CaMg₂WN₄ in Pmn2₁, no. 31, hole carriers by r2SCAN+SOC -> S (900 K, doping 1e+18 cm⁻³) 871 uV/K, S (900 K, doping 1e+19 cm⁻³) 673 uV/K, S (900 K, doping 1e+20 cm⁻³) 475 uV/K, S (900 K, doping 1e+21 cm⁻³) 276 uV/K
Pd2O2F3 in C2/c by DFT (r2SCAN) -> √⟨u²⟩ per Cartesian component for Pd at 298 K 0.070 Å, √⟨u²⟩ per Cartesian component for O at 298 K 0.085 Å, √⟨u²⟩ per Cartesian component for F at 298 K 0.100 Å
KPdF3 in Pm-3m by DFT (r2SCAN) -> formation energy -2.12 eV/atom
V₅SiB₂ T2 phase by DFT (r2SCAN) -> temperature coefficient of resistivity at room temperature 0.45 % per K, volume resistivity at 77 K 1.2 micro-ohm cm, resistivity of a 8 nm nanowire along the most favorable of the three axes at room temperature 39 micro-ohm cm, current-weighted electron mean free path at room temperature 7.9 nm, Drude relaxation time at room temperature 22 fs, κ_e (Wiedemann–Franz, 300 K) 32 W/(m K)
Na₂PtC₂ in P3̄m1, no. 164, evaluated at temperature T = 600 K by DFT (r2SCAN) -> κ_L along a 1.0 W/(m K), b-axis lattice thermal conductivity 1.0 W/(m K), lattice thermal conductivity along the c axis 10 W/(m K)
NdSeF in P4/nmm, electrons by r2SCAN+SOC -> S (300 K, doping 1e+18 cm⁻³) -391 uV/K, S (300 K, doping 1e+19 cm⁻³) -201 uV/K, S (300 K, doping 1e+20 cm⁻³) -62 uV/K
BiN2F3 in P21/m, electrons by HSE06+SOC -> maximum S²σ/τ at room temperature 23 ×10¹⁰ W/(m K² s), maximum S²σ/τ at 600 K 36 ×10¹⁰ W/(m K² s), maximum S²σ/τ at 900 K 41 ×10¹⁰ W/(m K² s)
GaSiTe₃ in P3̄1m, no. 162, hole carriers by r2SCAN+SOC (remark: The undoped crystal's own electrons and holes change the coefficient by 10 μV/K or more up to 10¹⁸ per cm³ at 300 K, up to 10¹⁹ at 600 K and up to 10²⁰ at 900 K, and the second set's often at heavier doping and lower temperature too. Those values, of which some even have their sign reversed, hang on the gap, and on giving electrons and holes the same relaxation time. r2SCAN usually makes a gap too narrow. HSE06 gives these bands a gap of 0.42 eV) -> maximum S²σ/τ at room temperature 16 ×10¹⁰ W/(m K² s), maximum S²σ/τ at 600 K 35 ×10¹⁰ W/(m K² s), maximum S²σ/τ at 900 K 49 ×10¹⁰ W/(m K² s)
Sc₂CrTeO₈ in Cmmm, no. 65 by DFT (r2SCAN) -> √⟨u²⟩ per Cartesian component for Sc at 0 K 0.041 Å, √⟨u²⟩ per Cartesian component for Cr at 0 K 0.036 Å, √⟨u²⟩ per Cartesian component for Te at 0 K 0.027 Å, √⟨u²⟩ per Cartesian component for O at 0 K 0.054 Å
Be₂GeSiAs₄ in I4̄, no. 82 by r2SCAN+SOC (remark: The undoped crystal's own electrons and holes change the coefficient by 10 μV/K or more up to 10¹⁸ per cm³ at 900 K, and the second set's often at heavier doping and lower temperature too. Those values hang on the gap, and on giving electrons and holes the same relaxation time. r2SCAN usually makes a gap too narrow. HSE06 gives these bands a gap of 1.15 eV) -> undoped Seebeck coefficient at 600 K in the density-of-states scattering model -350 uV/K, undoped Seebeck coefficient at 900 K in the density-of-states scattering model -242 uV/K
ReO2 in Pbcn by DFT (r2SCAN) -> vibrational Helmholtz free energy at 50 K 79 meV/atom, vibrational Helmholtz free energy at 100 K 78 meV/atom, vibrational Helmholtz free energy at 200 K 72 meV/atom, vibrational Helmholtz free energy at 298 K 60 meV/atom, vibrational Helmholtz free energy at 600 K -12 meV/atom, vibrational Helmholtz free energy at 1000 K -160 meV/atom
Sr₃MgSb₂O₉ in P3̄m1, no. 164 by DFT (r2SCAN) -> mean ε_∞ 3.71
Li₇Sn₂ in Cmmm, no. 65 by HSE06+SOC -> intrinsic a-axis thermopower at room temperature -19 uV/K, intrinsic a-axis thermopower at 600 K -33 uV/K, intrinsic a-axis thermopower at 900 K -39 uV/K, intrinsic Seebeck coefficient along the b axis at room temperature -20 uV/K, intrinsic Seebeck coefficient along the b axis at 600 K -27 uV/K, intrinsic Seebeck coefficient along the b axis at 900 K -26 uV/K
Cs₂Li₂SiO₄ in P1̄, no. 2, evaluated at temperature T = 300 K by DFT (r2SCAN) -> κ_L 1.2 W/(m K), isotopically pure lattice thermal conductivity 1.2 W/(m K), lattice contribution to the thermal conductivity with 100 nm grains 0.98 W/(m K), lattice thermal diffusivity (D_lat) 0.60 mm²/s, heat capacity at constant volume (C_v) 1.95 MJ/(m³ K), heat-capacity-weighted relative anharmonic linewidth (% of phonon frequency) 4.0
LaAs₂P in Pm, no. 6 by DFT (r2SCAN) -> rms vibrational amplitude of La in the a direction at 298 K 0.075 Å, square root of the b-axis mean-square displacement of La at 298 K 0.075 Å, u_rms of La along c at 298 K 0.084 Å, rms vibrational amplitude of As in the a direction at 298 K 0.101 Å, square root of the b-axis mean-square displacement of As at 298 K 0.098 Å, u_rms of As along c at 298 K 0.090 Å
Tb₂OS₂ in P2₁/c, no. 14 by DFT (r2SCAN) -> average self-force constant of Tb 173 N/m, average self-force constant of O 170 N/m, average self-force constant of S 111 N/m
Mn3Co4Al in I4/mmm by DFT (r2SCAN) -> max. phonon frequency 362 cm⁻¹, DOS-weighted average phonon frequency ω_av 244 cm⁻¹, θ_D (from mean phonon frequency) 468 K, width of the widest forbidden frequency range between phonon bands 12 cm⁻¹, zero-point energy (ZPE) 45.4 meV/atom, constant-volume specific heat (Cv, 298 K) 0.414 J/g·K
MgRhIr₂ in Imm2, no. 44 by DFT (r2SCAN) -> phonon energy ħω below which 50% of the resistivity ρ(77 K) arises 16 meV
Ca₂PbO₄ in Pbam, no. 55 by DFT (r2SCAN) -> constant-volume specific heat (Cv, 298 K) 0.411 J/g·K
Y₂(CN₂)₃ in R3̄c, no. 167, electron carriers by r2SCAN+SOC -> maximum S²σ/τ at room temperature 19 ×10¹⁰ W/(m K² s), maximum S²σ/τ at 600 K 30 ×10¹⁰ W/(m K² s), maximum S²σ/τ at 900 K 36 ×10¹⁰ W/(m K² s)
Ag2ZrTe3 in C2/m, electrons by r2SCAN+SOC (remark: The undoped crystal's own electrons and holes change the coefficient by 10 μV/K or more up to 10¹⁹ per cm³ at 600 K and up to 10²⁰ at 900 K, and the second set's often at heavier doping and lower temperature too. Those values, of which some even have their sign reversed, hang on the gap, and on giving electrons and holes the same relaxation time. r2SCAN usually makes a gap too narrow. HSE06 gives these bands a gap of 0.77 eV) -> S (300 K, doping 1e+18 cm⁻³) -596 uV/K, S (300 K, doping 1e+19 cm⁻³) -397 uV/K, S (300 K, doping 1e+20 cm⁻³) -197 uV/K, S (300 K, doping 1e+21 cm⁻³) -18 uV/K
DyNiBi in F-43m, electrons by hybrid DFT (HSE06) -> S (300 K, doping 1e+18 cm⁻³) -557 uV/K, S (300 K, doping 1e+19 cm⁻³) -375 uV/K, S (300 K, doping 1e+20 cm⁻³) -182 uV/K, S (300 K, doping 1e+21 cm⁻³) -44 uV/K
Cs2ZrF6 in P-3m1 by DFT (r2SCAN) -> electronic contribution to the dielectric constant 2.25, lattice contribution to the static dielectric constant 5.26, index of refraction (n) 1.50, birefringence 0.025, optical reflectivity at photon energies below E_g 0.040, clamped-ion polarisability 12.4 Å³ per formula unit
SrGaAsO in P63mc, electrons by HSE06+SOC -> S (900 K, doping 1e+18 cm⁻³) -536 uV/K, S (900 K, doping 1e+19 cm⁻³) -342 uV/K, S (900 K, doping 1e+20 cm⁻³) -181 uV/K